Calculated properties

With PBE, we obtain for Mg6ZnO7 (space group R-3m) (+0.5% biaxial strain in the (11-20) plane) a hole effective mass (harmonic mean over directions) of 1.671 mₑ, an energy difference ΔE with respect to the unstrained lattice of 0.456 meV/atom and an average of the two in-plane principal stresses (tension taken as positive) of 1.745 GPa.
With PBE, we obtain for InGaAlN3 (space group P3m1) a hole effective mass (harmonic mean over directions) of 0.494 mₑ.
Calculations on rutile SnO2 (space group P42/mnm) (+0.8% biaxial strain in the (001) plane) with r2SCAN yield a hole effective mass (harmonic mean over directions) of 1.438 mₑ, an energy difference ΔE with respect to the unstrained lattice of 1.528 meV/atom and an average of the two in-plane principal stresses (tension taken as positive) of 2.508 GPa.
With PBEsol, we obtain for wurtzite CdS (space group P63mc) (+4.5% shear strain between [0001] and [1-100]) a hole effective mass (harmonic mean over directions) of 0.321 mₑ, an energy difference ΔE with respect to the unstrained lattice of 2.345 meV/atom and a tangential stress of 0.678 GPa. Experimentally, unstrained CdS (wurtzite, P63mc) has a hole mass of 0.8 m_e.
Calculations on BaPbHf2O6 (space group P4/mmm) with PBE (remark: doubtful) yield a hole effective mass (harmonic mean over directions) of 0.567 mₑ.
Calculations on monoclinic LAO (space group #11) with PW91 yield a hole effective mass (harmonic mean over directions) of 1.278 mₑ.
With PBE, we obtain for monoclinic MgZnO$_2$ (space group #6) ((001) in-plane biaxial strain of -2.25%, no out-of-plane cell relaxation) a hole effective mass (harmonic mean over directions) of 1.125 mₑ, an energy difference ΔE with respect to the unstrained lattice of 11.48 meV/atom and an average of the two in-plane principal stresses (tension taken as positive) of -6.632 GPa.
With GFN1-xTB (tight binding), we obtain for monoclinic GeSi$_5$N$_8$ (space group #6) (uniaxially strained by -1.5% along [010]) a hole effective mass (harmonic mean over directions) of 1.880 mₑ, an energy difference ΔE with respect to the unstrained lattice of 2.594 meV/atom and a uniaxial normal stress (compression negative) of -4.819 GPa.